Calculated properties

Task: estimate the LDA (VWN) result for the TiCo2NiSi2 (010) surface (P21/m) (7.3 Å thick).
Answer: calculated VBM–CBM gap 0.00 eV